{"formula": "BaCu2O4", "sg": "Cmmm", "xc": "r2SCAN+rVV10", "volume [Å³ per atom]": 15.3}
{"formula": "CdZnSb4O8", "sg": "P2", "xc": "r2SCAN+rVV10", "volume [Å³ per atom]": 15.6}